| Formula | Space group | System | Functional | Remark | Result |
|---|---|---|---|---|---|
| Rh7Pt | Immm | - | DFT-r2SCAN | - | DOS near E_F (about ±0.4 eV) 1.414 states/eV per atom |
| SnPtS2Te2 | P3m1 | S-site Br (site 1 of 2), 1 in 8 | vdW-DF | - | DOS near E_F (about ±0.4 eV) 0.382 states/eV per atom |
| Mg4Rh2PtAu | R-3m | neutral missing Rh atom, 32-atom cell | DFT-HSE06 | - | DOS near E_F (about ±0.4 eV) 0.235 states/eV per atom |
| La4Pt3Au | Pmm2 | neutral Au antisite on the La site (next to 7 Pt), 32-atom cell | BEEF-vdW | - | DOS near E_F (about ±0.4 eV) 0.748 states/eV per atom |
| TaIrSi | Pnma | Sc substituting for Ta, 1 in 8 | DFT-PBEsol | - | DOS near E_F (about ±0.4 eV) 0.392 states/eV per atom |
| FeCoNi4 | P3m1 | Fe-site Ru, 25% Ru | DFT-PBEsol | - | DOS near E_F (about ±0.4 eV) 1.426 states/eV per atom; DOS spin polarization near E_F -44.66 %; total magnetic moment per cell 22.5 μ_B; maximum spin magnetic moment on a single atom 2.159 μ_B |
| Ta10Ge5Si | I422 | Ge-site Ga (9-fold site), 5% Ga | DFT-r2SCAN | - | DOS near E_F (about ±0.4 eV) 0.347 states/eV per atom |
| La8PtAs3Te4 | R-3m | - | DFT-HSE06 | - | DOS near E_F (about ±0.4 eV) 0.513 states/eV per atom |
| CoGaGe | Pnma | Ge-site As, 25% As | DFT-HSE06 | - | DOS near E_F (about ±0.4 eV) 0.400 states/eV per atom |
| Hf3Zr2V3N8 | R3m | N-site O (site 5 of 8), 12.5% O | DFT (LDA) | - | DOS near E_F (about ±0.4 eV) 0.516 states/eV per atom; DOS spin polarization near E_F 0.44 %; total magnetic moment per cell 0.418 μ_B; maximum spin magnetic moment on a single atom 0.448 μ_B |
| Fe3Al4 | C2/m | Fe-site Au (next to 8 Al and 4 Fe), 11.1% Au | DFT-HSE06 | - | DOS near E_F (about ±0.4 eV) 0.211 states/eV per atom; DOS spin polarization near E_F -17.46 %; total magnetic moment per cell 17.17 μ_B; maximum spin magnetic moment on a single atom 2.690 μ_B |
| TiCoSi | P31m | - | DFT (LDA) | - | DOS near E_F (about ±0.4 eV) 0.719 states/eV per atom |
| ZrFeRhGa | F-43m | - | WC | - | DOS near E_F (about ±0.4 eV) 0.372 states/eV per atom |
| TiPt4S3Se7 | P3m1 | I substituting for S (site 1 of 3), 1 in 9 | BEEF-vdW | - | DOS near E_F (about ±0.4 eV) 0.304 states/eV per atom |
| PdSbF6 | Fm-3m | - | MS-B86bl | - | DOS near E_F (about ±0.4 eV) 0.458 states/eV per atom |
| BaRhCoSn2 | P4/nmm | - | BEEF-vdW | - | DOS near E_F (about ±0.4 eV) 0.896 states/eV per atom |
| TaSe4 | C2/c | - | DFT-PBEsol | - | DOS near E_F (about ±0.4 eV) 0.271 states/eV per atom |
| Y4Bi3 | I-43d | Sn substituting for Bi, 1 in 12 | r²SCAN+rVV10+SOC | - | DOS near E_F (about ±0.4 eV) 0.925 states/eV per atom |
| FeCo5Al6 | Cmmm | neutral interstitial B, 36-atom cell | DFT-r2SCAN | - | DOS near E_F (about ±0.4 eV) 0.300 states/eV per atom |
| VW3Rh8 | C2/m | - | SOGGA11 | - | DOS near E_F (about ±0.4 eV) 0.852 states/eV per atom |
| Fe4CoAl5 | P4/mmm | neutral interstitial O, 40-atom cell | SOGGA | doubtful | DOS near E_F (about ±0.4 eV) 0.865 states/eV per atom |
| Ti16Cu2Ag9 | C2/m | close pair | DFT-HSE06 | - | DOS near E_F (about ±0.4 eV) 0.497 states/eV per atom |
| Sc2Rh5P2 | P4/mmm | neutral Rh self-interstitial, 36-atom cell | rVV10 | - | DOS near E_F (about ±0.4 eV) 0.464 states/eV per atom |
| γ′-TaCo3 | - | - | HSE12s | - | DOS near E_F (about ±0.4 eV) 0.378 states/eV per atom |
| Sc6P2S3O | P-1 | neutral missing Sc atom (next to 3 P and 3 S), 36-atom cell | r²SCAN+D3(BJ)-ATM | - | DOS near E_F (about ±0.4 eV) 0.352 states/eV per atom |
| CoIn6 | P4/mmm | In-site Ga (site 1 of 3), 1 in 24 | vdW-DF3-opt2 | - | DOS near E_F (about ±0.4 eV) 0.612 states/eV per atom |
| LaPd2SbP | Cmme | - | WC | - | DOS near E_F (about ±0.4 eV) 0.382 states/eV per atom |
| MoWRu4Ni4 | Amm2 | - | SOGGA11 | - | DOS near E_F (about ±0.4 eV) 1.300 states/eV per atom |
| BaIrNiAs2 | I-4m2 | neutral Ni self-interstitial, 25-atom cell | vdW-DF-C09 | - | DOS near E_F (about ±0.4 eV) 0.576 states/eV per atom |
| Fe2Te3Se | Pm | Fe-site Mn (next to 2 Se and 4 Te), 1 in 8 | DFT-PBEsol | - | DOS near E_F (about ±0.4 eV) 0.382 states/eV per atom; DOS spin polarization near E_F -16.22 %; total magnetic moment per cell 0.913 μ_B; maximum spin magnetic moment on a single atom 1.268 μ_B |
| TaW3S3Se5 | Cm | neutral missing Se atom (site 1 of 5), 24-atom cell | optB88-vdW | - | DOS near E_F (about ±0.4 eV) 0.351 states/eV per atom |
| Nb2V3Al | R-3m | - | DFT (LDA) | - | DOS near E_F (about ±0.4 eV) 1.109 states/eV per atom |